First-principles data

Compound & Symmetry & Functional & Mean distance from the Cu site to its 8 nearest neighbours [Å] \\
\hline
Ni6Cu2SnPb11 & #6 & r2SCAN meta-GGA & 2.765 \\